Simulation summary

DFT-r2SCAN run on η2-CuAl in C2/m, at 600 K finished: cubic force at classical thermal amplitudes (% of harmonic) = 26, percent of heat-carrying phonon scattering due to four-phonon processes = 10, tunnelling contribution as a percentage of thermal conductivity = 12
DFT-r2SCAN run on Ba3Si4P6 in P21/m, at 600 K finished: cubic force at classical thermal amplitudes (% of harmonic) = 24, percent of heat-carrying phonon scattering due to four-phonon processes = 23, tunnelling contribution as a percentage of thermal conductivity = 31
DFT-r2SCAN run on MgIn2N2 in R-3m, at 300 K finished: cubic force at classical thermal amplitudes (% of harmonic) = 17, percent of heat-carrying phonon scattering due to four-phonon processes = 7, tunnelling contribution as a percentage of thermal conductivity = 2
r²SCAN+U run on orthorhombic lutetium manganite, at 600 K finished: cubic force at classical thermal amplitudes (% of harmonic) = 21, percent of heat-carrying phonon scattering due to four-phonon processes = 16, tunnelling contribution as a percentage of thermal conductivity = 26
DFT-r2SCAN run on Co21Sn2B6 in Fm-3m, at 300 K finished: cubic force at classical thermal amplitudes (% of harmonic) = 17, percent of heat-carrying phonon scattering due to four-phonon processes = 4, tunnelling contribution as a percentage of thermal conductivity = 7
r²SCAN+U+rVV10 run on NiSO4 in P21/m, at 300 K finished: cubic force at classical thermal amplitudes (% of harmonic) = 13, percent of heat-carrying phonon scattering due to four-phonon processes = 8, tunnelling contribution as a percentage of thermal conductivity = 3
DFT-r2SCAN run on genthelvite (Zn4Be3Si3O12S), at 300 K finished: cubic force at classical thermal amplitudes (% of harmonic) = 14, percent of heat-carrying phonon scattering due to four-phonon processes = 5, tunnelling contribution as a percentage of thermal conductivity = 3
r²SCAN+U run on manganese orthostannate in Imma, at 600 K finished: cubic force at classical thermal amplitudes (% of harmonic) = 25, percent of heat-carrying phonon scattering due to four-phonon processes = 10, tunnelling contribution as a percentage of thermal conductivity = 9
r²SCAN+rVV10 run on TlHoTe2 in R-3m, at 300 K finished: cubic force at classical thermal amplitudes (% of harmonic) = 22, percent of heat-carrying phonon scattering due to four-phonon processes = 18, tunnelling contribution as a percentage of thermal conductivity = 6
r²SCAN+U run on β-ferrous sulfate, at 300 K finished: cubic force at classical thermal amplitudes (% of harmonic) = 13, percent of heat-carrying phonon scattering due to four-phonon processes = 14, tunnelling contribution as a percentage of thermal conductivity = 15
DFT-r2SCAN run on NiAlS2 in I212121, at 600 K finished: cubic force at classical thermal amplitudes (% of harmonic) = 28, percent of heat-carrying phonon scattering due to four-phonon processes = 18, tunnelling contribution as a percentage of thermal conductivity = 11
DFT-r2SCAN run on ScAsO3 in C2/c, at 300 K finished: cubic force at classical thermal amplitudes (% of harmonic) = 14, percent of heat-carrying phonon scattering due to four-phonon processes = 4, tunnelling contribution as a percentage of thermal conductivity = 6
r²SCAN+rVV10 run on tsumoite (bismuth monotelluride), at 300 K finished: cubic force at classical thermal amplitudes (% of harmonic) = 21, percent of heat-carrying phonon scattering due to four-phonon processes = 12, tunnelling contribution as a percentage of thermal conductivity = 8
DFT-r2SCAN run on La2MgPdO6 in P21/c, at 600 K finished: cubic force at classical thermal amplitudes (% of harmonic) = 21, percent of heat-carrying phonon scattering due to four-phonon processes = 11, tunnelling contribution as a percentage of thermal conductivity = 22
r²SCAN+U run on La5Mo2O12 in P1, at 600 K finished: cubic force at classical thermal amplitudes (% of harmonic) = 24, percent of heat-carrying phonon scattering due to four-phonon processes = 8, tunnelling contribution as a percentage of thermal conductivity = 26
r²SCAN+rVV10 run on Rb2TeSe4 in C2/m, at 300 K finished: cubic force at classical thermal amplitudes (% of harmonic) = 24, percent of heat-carrying phonon scattering due to four-phonon processes = 11, tunnelling contribution as a percentage of thermal conductivity = 12
DFT-r2SCAN run on NaNd2OsO6 in P21/c, at 300 K finished: cubic force at classical thermal amplitudes (% of harmonic) = 16, percent of heat-carrying phonon scattering due to four-phonon processes = 9, tunnelling contribution as a percentage of thermal conductivity = 10
DFT-r2SCAN run on Ti3Ni4Bi4 in I-42m, at 300 K finished: cubic force at classical thermal amplitudes (% of harmonic) = 15, percent of heat-carrying phonon scattering due to four-phonon processes = 5, tunnelling contribution as a percentage of thermal conductivity = 1
DFT-r2SCAN run on titanite-type CaAlSiO4F, at 300 K finished: cubic force at classical thermal amplitudes (% of harmonic) = 13, percent of heat-carrying phonon scattering due to four-phonon processes = 8, tunnelling contribution as a percentage of thermal conductivity = 9
DFT-r2SCAN run on Pr3Si2O8Cl in C2/c, at 600 K finished: cubic force at classical thermal amplitudes (% of harmonic) = 20, percent of heat-carrying phonon scattering due to four-phonon processes = 21, tunnelling contribution as a percentage of thermal conductivity = 45
r²SCAN+rVV10 run on MgPSe2S in C2/m, at 300 K finished: cubic force at classical thermal amplitudes (% of harmonic) = 16, percent of heat-carrying phonon scattering due to four-phonon processes = 6, tunnelling contribution as a percentage of thermal conductivity = 2
r²SCAN+rVV10 run on Al5Sb3Te3 in Pmm2, at 300 K finished: cubic force at classical thermal amplitudes (% of harmonic) = 18, percent of heat-carrying phonon scattering due to four-phonon processes = 17, tunnelling contribution as a percentage of thermal conductivity = 1
r²SCAN+U run on MnFe3O5 in Cmcm, at 300 K finished: cubic force at classical thermal amplitudes (% of harmonic) = 17, percent of heat-carrying phonon scattering due to four-phonon processes = 9, tunnelling contribution as a percentage of thermal conductivity = 12
r²SCAN+rVV10 run on GeP in R-3m, at 300 K finished: cubic force at classical thermal amplitudes (% of harmonic) = 15, percent of heat-carrying phonon scattering due to four-phonon processes = 8, tunnelling contribution as a percentage of thermal conductivity = 0.00
r²SCAN+rVV10 run on ordered BaTe0.75Se0.25 in Cmmm, at 600 K finished: cubic force at classical thermal amplitudes (% of harmonic) = 28, percent of heat-carrying phonon scattering due to four-phonon processes = 22, tunnelling contribution as a percentage of thermal conductivity = 9
DFT-r2SCAN run on Ca3AlAs3 in Pnma, at 600 K finished: cubic force at classical thermal amplitudes (% of harmonic) = 27, percent of heat-carrying phonon scattering due to four-phonon processes = 12, tunnelling contribution as a percentage of thermal conductivity = 22
r²SCAN+rVV10 run on In7AlAs8 in F-43m, at 600 K finished: cubic force at classical thermal amplitudes (% of harmonic) = 26, percent of heat-carrying phonon scattering due to four-phonon processes = 27
DFT-r2SCAN run on double perovskite strontium zinc tungstate in P21/c, at 300 K finished: cubic force at classical thermal amplitudes (% of harmonic) = 15, percent of heat-carrying phonon scattering due to four-phonon processes = 12, tunnelling contribution as a percentage of thermal conductivity = 20
DFT-r2SCAN run on Ca3SeS2 in P-3m1, at 600 K finished: cubic force at classical thermal amplitudes (% of harmonic) = 26, percent of heat-carrying phonon scattering due to four-phonon processes = 19, tunnelling contribution as a percentage of thermal conductivity = 5
r²SCAN+rVV10 run on Sr2CaBiN in P4/mmm, at 300 K finished: cubic force at classical thermal amplitudes (% of harmonic) = 16, percent of heat-carrying phonon scattering due to four-phonon processes = 13, tunnelling contribution as a percentage of thermal conductivity = 4
r²SCAN+rVV10 run on spinel Y2ZnSe4, at 600 K finished: cubic force at classical thermal amplitudes (% of harmonic) = 29, percent of heat-carrying phonon scattering due to four-phonon processes = 17, tunnelling contribution as a percentage of thermal conductivity = 12
r²SCAN+rVV10 run on Ba2ScGaSe5 in Cmc21, at 300 K finished: cubic force at classical thermal amplitudes (% of harmonic) = 20, percent of heat-carrying phonon scattering due to four-phonon processes = 7, tunnelling contribution as a percentage of thermal conductivity = 7